Al-site Sc paired with a missing N atom (ScAl–VN) in AlN (charge -2, spin 1/2, about C1 symmetry, nucleus: Al with 4 N at 1.85 to 1.90 Å, 5.28 Å from the atom with the most spin) was studied in DD-PBE0 on HSE06 geometries (remark: the isotropic part lacks core polarization), where its isotropic ²⁷Al hyperfine coupling a equals 26.0 MHz and its axial ²⁷Al hyperfine coupling b (A∥ = a + 2b) equals 1.49 MHz.
Ca on Al's site next to Zn on Al's site in α-Al2O3 in R-3c (charge -1, spin 1/2, about C1 symmetry, nucleus: Al with 6 O at 1.85 to 1.98 Å, 1.85 Å from the atom with the most spin) was studied in HSE (remark: the isotropic part lacks core polarization), where its isotropic ²⁷Al hyperfine coupling a equals -14.1 MHz and its axial ²⁷Al hyperfine coupling b (A∥ = a + 2b) equals 0.77 MHz.